Calculated properties

[rSCAN] Cu2 In2 S1 Se3 [C2] (remark: doubtful: it includes the strain energy of another functional's geometry): E_form = -0.56 eV atom⁻¹
[revTPSS] InGa2As3 [R3] (remark: doubtful: it includes the strain energy of another functional's geometry): E_form = -0.24 eV atom⁻¹
[SevenNet-l3i5 (machine-learned potential)] Cu1 O4 Sn2 Zn1 [P4mm]: E_form = -1.08 eV atom⁻¹
[PET-OMat-S (machine-learned potential)] NaAgB2C2 [P-3m1]: E_form = 0.16 eV atom⁻¹